First-principles data

Ti3NiSi4 (Pmm2) by AM05 -> DOS within ~0.2 eV of EF 0.565 states/eV per atom
Ga5AlN6 (Cm), +1.6% biaxial strain in the (010) plane by PBEsol -> V/N 11.5 Å³ per atom
D023 zirconium trialuminide (I4/mmm, no. 139), -1% equibiaxial strain in (001) by EAM (force field) -> ΔE vs. the undeformed cell 0.401 meV atom⁻¹, mean in-plane stress σ∥ (positive = tensile) -0.383 GPa
NiPdTe₄ (P2/m, no. 10), under +0.75% shear between [010] and [100] by PBE+D3(BJ) -> average nearest-neighbor distance 2.606 Å, minimum first-shell distance around Te 2.582 Å, longest Te–X distance (X = first-shell neighbor) 2.699 Å
AuGa3 (Pm-3n), at 10 GPa by PBE -> calculated bandgap 0.00 eV
CoCuTi₂ (P4/mmm, no. 123), +2% (100) biaxial strain, out-of-plane dimension fixed by SevenNet-0 (machine-learned potential) -> ΔE vs. the undeformed cell 7.896 meV atom⁻¹, mean in-plane stress σ∥ (positive = tensile) 4.407 GPa
AuNiIn8 (C222) by MACE-MPA-0 (machine-learned potential) -> V/N 24.4 Å³ per atom
cubic SrF2 (Fm-3m), +1.6% biaxial strain in the (110) plane, other dimensions held by MACE-MPA-0 (machine-learned potential) -> ΔE vs. the undeformed cell 3.875 meV atom⁻¹, mean in-plane stress σ∥ (positive = tensile) 2.196 GPa
ScPS₄ (scandium thiophosphate) (I4̄, no. 82) by r²SCAN -> electron band mass 1.38 m0
CdMoO₆Se, 2D sheet, ε_biax = +3% in plane by rSCAN (remark: doubtful) -> electron band mass 6.22 m0
8H-silicon carbide (P6₃mc, no. 186), +0.75% equibiaxial strain in (0001) by GFN1-xTB (tight binding) -> electron band mass 0.55 m0; vs observed: unstrained SiC (phase not stated): electron mass = 0.6 m_e
TaZn₂ (Fd3̄m, no. 227) by PET-MAD-S 1.6 (machine-learned potential) (remark: without LO-TO splitting) -> highest phonon wavenumber at q = 0 (without LO–TO splitting) 332 cm-1